Calculated properties

Formula, Space group, Case, Method, Remark, Calculated band gap E_g [eV], measured
Bi2 I1 In1 S4, "C2/m, #12", "(010) slab, 3.9 Å thick film", HISS+SOC, -, 2.76, -
Ca1 In2 Ir4 Sn4, -, "slab model of the (001) surface, ~14 Å thick, indexed on the ordered crystal's axes", HSE06 hybrid DFT, -, 0.00, -
Mg2Si, Fm-3m, "(311) surface, 5.7 Å film", HSE06 hybrid DFT, -, 0.00, "bulk Mg2Si (antifluorite, Fm-3m): band gap = 0.78 eV (indirect, extrapolated to 0 K, electrical measurements)"
Cl4 Mo1 O1, "I4, #79", -, HSE06 hybrid DFT, -, 2.21, -
Te3 V1, "P2₁/m, #11", -, HSE06+D3(BJ), -, 0.00, -
Ag2 Pd1 Sn1, "P6̄m2, #187", "(112̄0) slab, 4.5 Å thick film", HSE06 hybrid DFT, -, 0.00, -
Eu1 Ge2 Rh2, "I4/mmm, #139", "(100) slab, 6.2 Å thick film", HSE06 hybrid DFT, -, 0.00, -
B1 Cs1 H4, "F4̄3m, #216", "(001) slab, 3.6 Å thick film", evGW0@r2SCAN, doubtful, 9.41, -
AlB2-type TiB₂, "P6/mmm, #191", -, HSE06 hybrid DFT, -, 0.00, "band gap = 0 eV (a metal, no gap)"
F6 Pd1 Ta1, "C2/m, #12", "two-dimensional crystal, 2-layer stack", HSE06+D3(BJ), -, 0.00, -
Al1 Ga2 Ru3, "Cmmm, #65", "(010) slab, 19.0 Å thick film", HSE06 hybrid DFT, -, 0.00, -
Al4 Ge1 Pt1, -, "slab model of the (101) surface, ≈14-Å-thick layer with the outermost Al substituted by In, indices in the ordered crystal's lattice basis", HSE06 hybrid DFT, -, 0.00, -